* CuPd2F6 in C2/m: r²SCAN volumetric mass density 5.60 g/cm^3, decomposition energy (negative if stable) 114 meV per atom, cohesive energy (E_coh) 3.37 eV atom⁻¹
* BaPdSn in P2_1/c: r²SCAN volumetric mass density 6.85 g/cm^3, decomposition energy (negative if stable) -46 meV per atom, cohesive energy (E_coh) 3.95 eV atom⁻¹, electronic DOS g(EF) 0.23 per eV per atom
* Be2Si in Fm-3m: r²SCAN volumetric mass density 2.07 g/cm^3, cohesive energy (E_coh) 3.84 eV atom⁻¹, electronic DOS g(EF) 0.122 per eV per atom
* Cd2AsSe4F in P1: r²SCAN+rVV10 volumetric mass density 4.98 g/cm^3, decomposition energy (negative if stable) 52 meV per atom, cohesive energy (E_coh) 2.91 eV atom⁻¹
* TiGeNbTe4 in P-1: r²SCAN+rVV10 volumetric mass density 6.53 g/cm^3, decomposition energy (negative if stable) 41 meV per atom, cohesive energy (E_coh) 4.27 eV atom⁻¹, electronic DOS g(EF) 0.17 per eV per atom
* Rb4Ho4TcGe in P-1: r²SCAN volumetric mass density 4.03 g/cm^3, decomposition energy (negative if stable) 95 meV per atom, electronic DOS g(EF) 0.65 per eV per atom
* BAsO3Se in P21: r²SCAN+rVV10 volumetric mass density 3.55 g/cm^3, decomposition energy (negative if stable) 100 meV per atom, cohesive energy (E_coh) 4.95 eV atom⁻¹
* FeRu2S6 in Pca21, no spin: r²SCAN+rVV10 volumetric mass density 5.83 g/cm^3, cohesive energy (E_coh) 4.75 eV atom⁻¹
* CuFeSe2 in I-42d: r²SCAN volumetric mass density 5.45 g/cm^3, decomposition energy (negative if stable) 29 meV per atom, cohesive energy (E_coh) 3.76 eV atom⁻¹; vs experiment: density 5.45 g/cm³ (eskebornite, X-ray density)
* NiFeHfO5 in Pca2_1: r²SCAN+U+rVV10 volumetric mass density 7.14 g/cm^3, decomposition energy (negative if stable) 66 meV per atom
* Mn4Pd in I4/m: r²SCAN volumetric mass density 7.38 g/cm^3, decomposition energy (negative if stable) 16 meV per atom, cohesive energy (E_coh) 3.62 eV atom⁻¹, electronic DOS g(EF) 0.45 per eV per atom
* BaWF8 in P-42m: r²SCAN volumetric mass density 5.63 g/cm^3, decomposition energy (negative if stable) -8 meV per atom, cohesive energy (E_coh) 4.99 eV atom⁻¹
* Fe15ScO24 in R-3: r²SCAN+U volumetric mass density 4.98 g/cm^3, decomposition energy (negative if stable) 43 meV per atom
* MnFeHfN3 in R3m: r²SCAN volumetric mass density 7.87 g/cm^3, decomposition energy (negative if stable) 69 meV per atom, cohesive energy (E_coh) 5.66 eV atom⁻¹, electronic DOS g(EF) 0.40 per eV per atom
* Li5NiO4 in Pmmn: r²SCAN+U volumetric mass density 2.77 g/cm^3, decomposition energy (negative if stable) 44 meV per atom
* Zn4BeO5 in Pna21: r²SCAN volumetric mass density 5.50 g/cm^3, decomposition energy (negative if stable) 21 meV per atom, cohesive energy (E_coh) 4.27 eV atom⁻¹
* LuZrO3F in Pc: r²SCAN volumetric mass density 7.62 g/cm^3, cohesive energy (E_coh) 7.12 eV atom⁻¹
* Sm3YS4 in Pm-3m: r²SCAN volumetric mass density 6.20 g/cm^3, decomposition energy (negative if stable) 13 meV per atom, electronic DOS g(EF) 0.46 per eV per atom
* HfNi2N in P21/c: r²SCAN volumetric mass density 11.38 g/cm^3, decomposition energy (negative if stable) 54 meV per atom, cohesive energy (E_coh) 6.03 eV atom⁻¹, electronic DOS g(EF) 0.71 per eV per atom
* TlYNbO2 in Cm: r²SCAN volumetric mass density 7.93 g/cm^3, decomposition energy (negative if stable) 135 meV per atom, cohesive energy (E_coh) 5.91 eV atom⁻¹, electronic DOS g(EF) 0.28 per eV per atom
* GaSnF7 in R-3: r²SCAN+U+rVV10 volumetric mass density 4.84 g/cm^3
* Fe2MoO5 in P2_1/m: r²SCAN+U volumetric mass density 4.19 g/cm^3, decomposition energy (negative if stable) 121 meV per atom
* BaMgO2 in P3_121: r²SCAN+rVV10 volumetric mass density 4.79 g/cm^3, decomposition energy (negative if stable) 68 meV per atom, cohesive energy (E_coh) 5.30 eV atom⁻¹
* Mg2SnPBr3 in P-3m1: r²SCAN+rVV10 volumetric mass density 4.20 g/cm^3, decomposition energy (negative if stable) 46 meV per atom, cohesive energy (E_coh) 3.33 eV atom⁻¹, electronic DOS g(EF) 0.08 per eV per atom
* NiGe2O5 in Pmn2_1: r²SCAN+U volumetric mass density 6.34 g/cm^3, decomposition energy (negative if stable) 59 meV per atom
* Be2(BO3)(NO3) in Pma2: r²SCAN volumetric mass density 2.14 g/cm^3, decomposition energy (negative if stable) -42 meV per atom, cohesive energy (E_coh) 5.51 eV atom⁻¹
* MgRh in P4/nmm, without spin polarization: r²SCAN volumetric mass density 6.38 g/cm^3, cohesive energy (E_coh) 3.76 eV atom⁻¹, electronic DOS g(EF) 1.228 per eV per atom
* Ti2InN MAX phase: HSE06 volumetric mass density 6.60 g/cm^3, decomposition energy (negative if stable) -57 meV per atom; vs experiment: density 6.54 g/cm³ (hexagonal, X-ray density)
* CsMg(BF4)3 in R-3: r²SCAN volumetric mass density 2.91 g/cm^3, cohesive energy (E_coh) 5.13 eV atom⁻¹
* Li3Mn4CuP4 in Pccm: r²SCAN volumetric mass density 3.76 g/cm^3, decomposition energy (negative if stable) 13 meV per atom, cohesive energy (E_coh) 3.58 eV atom⁻¹
* GeSbAsSe5 in C2: r²SCAN+rVV10 volumetric mass density 5.07 g/cm^3, decomposition energy (negative if stable) 17 meV per atom, cohesive energy (E_coh) 3.16 eV atom⁻¹
* ordered Ga1.5Al0.5O3 in C2/c: r²SCAN volumetric mass density 5.44 g/cm^3, cohesive energy (E_coh) 5.30 eV atom⁻¹